Al solute at the Σ13 (510)/[001] symmetrical tilt grain boundary of fcc Cu (1 solute atom per 0.98 nm²) was studied in r²SCAN (remark: not checked against measurements), where its E_seg^FS (substitutional site in bulk Cu → most stable site on either fracture surface, negative = bound) equals -0.09 eV.
A lithium atom occupying a zinc lattice site complexed with a tin atom occupying an indium lattice site (Li_Zn–Sn_In) in monoclinic indium gallium zinc oxide InGaZnO4 (space group P2/m) (ordered cation sublattice, most stable configuration taken separately for each charge state) was studied in HSE06 (remark: the pair may not be bound; the supercell may bias an open shell's anisotropy; not checked against measurements), where its linear strain dependence of the formation energy under in-plane biaxial tension on (001), defect charge +1, Fermi level pinned at the valence band edge equals 78 meV/% and its ∂E_form/∂ε for [100] uniaxial loading with free lateral relaxation, tensile strain positive, charge +1, Fermi energy at the VBM equals 20 meV/%.
the gas-phase dissociation MoO2Me⁻ → MoO2 + CH3⁻ was studied in ωB97M-V//ωB97X-D3(BJ) (remark: not checked against measurements; a ground state's spin is unsure), where its ΔE of dissociation at 0 K equals 4.93 eV.
Within r2SCAN+rVV10 on rescaled r2SCAN geometries, H bound to the Si vacancy in orthorhombic titanium silicide TiSi (space group Pnma) (H coordination: 3 Ti, incl. E_f(V_Si) vs. elemental Si, H source: H2 gas) (remark: not checked against measurements) is found to have a solution energy E_sol excluding zero-point energy of 1.94 eV and a ΔE_sol (with r2SCAN ZPE correction) of 1.99 eV.
Within PBE0-D3(BJ)//ωB97X-D3(BJ), the gas-phase dissociative ionization e⁻ + StBu → tBu + S⁺ + 2 e⁻ (parent molecule: tert-butanethiyl radical) (remark: not checked against measurements) is found to have a thermodynamic threshold (T = 0 K) of 13.29 eV.
WCl6 on hydroxylated α-cristobalite SiO2(101) with 4.9 Q3 silanols per nm² (coverage 0.61 × 10¹⁴ cm⁻², molecular state) was studied in RPBE-D3//r2SCAN+rVV10 (remark: the same calculation in r2SCAN+rVV10 missed its lab check), where its energy of adsorption, negative when adsorption is favorable equals -0.48 eV.
Within r2SCAN+rVV10, an unsupported (-101) nanosheet comprising 6 cationic layers of m-ZrO2 (P21/c) (bare surfaces) (remark: the same calculation in HSE06 missed its lab check; the k-mesh can miss a band edge) is found to have an ionisation potential from the bulk valence band maximum averaged over the two faces of 6.77 eV.
Within rev-vdW-DF2//r2SCAN+rVV10, (benzene)(1,3-cyclohexadiene)ruthenium adsorbed on a full inhibitor layer of acetic acid (bound by AcOH → C2H3O2* + ½ H2; 7.6 per nm²), less one molecule per cell, on bare ruthenium(0001) (cell footprint 1.57 nm²) (remark: not checked against measurements) is found to have an E_ads of the molecule (negative = bound) of -0.45 eV.
the reaction NiCl2* + SiCl3* → NiCl* + SiCl4* on Si-terminated NiSi2(111) was studied in rev-vdW-DF2 (remark: this method puts whole depositions too far uphill), where its reaction energy E_rxn, non-interacting separate adsorbates equals 0.17 eV.
Within transition-state theory on r2SCAN+rVV10, tetrakis(ethylmethylamido)hafnium adsorbed on a-MoO3 with 4.1 OH/nm² (Mo native oxide model) (cell footprint 1.46 nm²) (remark: not checked against measurements; an electron probably moves on adsorption; one patch of a glass that a learned potential made) is found to have an Arrhenius E_des for intact molecular desorption at 250 °C of 2.08 eV, a log10(A_des / s⁻¹) for molecular desorption at 250 °C of 18.9, a decadic logarithm of the molecular desorption rate constant in s⁻¹ at 150 °C of -6.0, a decadic logarithm of the molecular desorption rate constant in s⁻¹ at 250 °C of -1.2, a decadic logarithm of the molecular desorption rate constant in s⁻¹ at 350 °C of 2.0 and a decadic logarithm of the molecular desorption rate constant in s⁻¹ at 450 °C of 4.3.
An O atom (neighbours In at 2.10 Å (which has 5 O), In at 2.12 Å (5 O), In at 2.20 Å (5 O); 5.63 Å from the defect) at an O vacancy holding one H (charge 0; as H on metal; the missing O was bonded to 2 In, 1 Ga and 1 Zn; nearest metals Zn at 2.0 Å, In at 2.3 Å, In at 2.3 Å, Ga at 2.3 Å and Ga at 3.3 Å) in amorphous InGaZnO_x (In/Ga/Zn molar ratio 4/1/1) was studied in HSE06 on r2SCAN geometries (remark: a learned potential made the glass; it may ionize in a larger cell; this form is never the stable one in HSE06), where its s-orbital spin population in the atom's PAW sphere equals 0.008 electrons and its l = 1 projected spin population in the atom's PAW augmentation sphere equals 0.042 electrons.
A gold atom occupying a titanium lattice site complexed with a titanium vacancy (Au_Ti–V_Ti) in C54-TiSi2 (lowest-energy structure on the migration pathway) was studied in RPBE (remark: a rival form or path lies close; not checked against measurements), where its relaxation volume ΔV_rel equals 0.1 Å^3.
the gas-phase dissociative ionization e⁻ + TaCl4(acac) → TaCl3(acac) + Cl⁺ + 2 e⁻ (acac: acetylacetonato) was studied in PBE0-D3(BJ)//ωB97X-D3(BJ) (remark: not checked against measurements), where its thermodynamic threshold (T = 0 K) equals 16.61 eV.
one HF molecule on free-standing pristine monolayer 1H-MoS2 (in its physisorption well) was studied in HSE06-D3(BJ) on r2SCAN+rVV10 geometries, where its theoretical Γ-point band gap (81-atom sheet supercell) equals 2.17 eV.
An O atom (neighbours Ga at 1.84 Å (which has 4 O), Ga at 1.86 Å (4 O), Zn at 1.89 Å (4 O); 2.48 Å from the defect) at an O vacancy (charge +2; the missing O was bonded to 3 Ga; nearest metals Ga at 2.5 Å, Ga at 2.7 Å, Ga at 3.3 Å, Zn at 3.3 Å and Zn at 3.4 Å) in amorphous In-Ga-Zn oxide (In:Ga:Zn = 1:2:1) (1 eV broadening, energy scale calibrated to ZnO's measured peak) was studied in r2SCAN with a full core hole (remark: not checked against measurements; a learned potential made the glass; includes a lasting rearrangement of the glass), where its cross section at the 1st of 2 maxima in the O K-edge NEXAFS spectrum equals 1.21 Mb and its X-ray absorption cross-section σ at the 2nd of 2 O K-edge peaks equals 0.75 Mb.
The band of the bend of GeH bonded to two Ge and Si (2 modes per cell) at the reacting site after the step Si-H* + Hf(NMe2)4 → Si-Hf(NMe2)3* + HNMe2 on H-saturated Si0.5Ge0.5(100)-(2×1) with one H per dimerized surface atom (cell covering 1.2 square nanometres) was studied in PBEsol (remark: not checked against measurements; one random arrangement of the alloy; the product may have lower forms; rough, from few k-points), where its total in-plane IR intensity per cell (both components added) equals 850 km/mol.
Within r2SCAN+rVV10, a gain peak (mostly the O-H stretch of hydrogen-bonded OH bonded to two Hf; the 3rd highest in wavenumber of 3 such) in the infrared difference spectrum (after less before, reacting groups only, field normal to the surface, 20 cm-1 line width) of the step (O)2HfCl2* + H2O → (O)2HfCl(OH)* + HCl (earlier: HfCl4 binds at O-H and loses Cl as HCl, then the grafted group loses Cl as HCl to another O-H) on hydroxylated monoclinic HfO2(-111), with 2.3 terminal OH and 2.3 bridging OH per nm² (1.3 nm² cell) (remark: not checked against measurements; the product may have lower forms) is found to have a height-matched single-line IR intensity gained per simulation cell of 28 km/mol.
Within scalar-relativistic r2SCAN, the Br–Ru pair (neutral atoms, isolated) (pair potential normalized to the Coulomb repulsion of the bare nuclei, lowest electronic state obtained) (remark: not checked against measurements) is found to have an interatomic screening function at 0.7 Å separation of 0.0231, an interatomic screening function at 0.8 Å separation of 0.0164, an interatomic screening function at 0.9 Å separation of 0.0116, an interatomic screening function at 1 Å separation of 0.00810, an interatomic screening function at 1.1 Å separation of 0.00555 and an interatomic screening function at 1.2 Å separation of 0.00379.
A Ti atom (bonded to 5 N at 1.93 to 2.12 Å; 2.4 Å from the defect's centre; 0.3 Å into the electrode from the electrode's outer plane) at an O vacancy (2.1 Å into the amorphous HfO2 from the electrode's outer plane) in a stack of TiN(001)–amorphous HfO2–TiN(001) junction with O added at an areal density of 5.2 nm⁻² was studied in LAK ΔSCF on r2SCAN geometries (remark: atoms' shifts narrowly missed their lab check; one small model of the interface; the stack has a lower, rebuilt form), where its Ti 2p BE shift vs. the same atom without the defect equals -0.57 eV.
a single gas-phase pair of neutral Sn atoms (lowest state identified, spin-unrestricted SCF) was studied in scalar-relativistic r2SCAN, where its number of spin-up minus spin-down electrons with the atoms 0.35 Å apart equals 0.00, its number of spin-up minus spin-down electrons with the atoms 0.4 Å apart equals 0.00, its number of spin-up minus spin-down electrons with the atoms 0.45 Å apart equals 0.00, its number of spin-up minus spin-down electrons with the atoms 0.5 Å apart equals 2, its number of spin-up minus spin-down electrons with the atoms 0.6 Å apart equals 2 and its number of spin-up minus spin-down electrons with the atoms 0.7 Å apart equals 2.
the gas-phase dissociation SiFClBrI⁻ → SiClBrI + F⁻ was studied in ωB97M-V//ωB97X-D3(BJ) (remark: not checked against measurements), where its ΔE of dissociation at 0 K equals 4.32 eV.
Within RPBE, W at the coincidence interface of Ru(0001) with N-terminated WC-type TaN(0001) (one solute atom per 1.01 nm², matched at 16:13 surface cells, rotated by 13.9°, TaN strained by 2.2% and 2.2%) (remark: the same calculation in r2SCAN missed its lab check; an idealized interface, with no sites tried inside the TaN; the fracture surfaces are metastable) is found to have a Rice-Wang embrittlement energy per solute atom, signed negative for embrittlers and positive for cohesion enhancers, solute ending up on the TaN fracture surface of 0.77 eV.
Within r2SCAN-D4//ωB97X-D3(BJ), the gas-phase dissociation CuCp(PMe3) → Cu(PMe3) + Cp (remark: not checked against measurements) is found to have an energy required to break the bond at T = 0 K of 3.69 eV.
Within B2GP-PLYP-D3(BJ)//ωB97X-D3(BJ), the unimolecular decomposition of SBr2(g) to SBr(g) and Br(g) (remark: not checked against measurements) is found to have an energy required to break the bond at T = 0 K of 1.99 eV.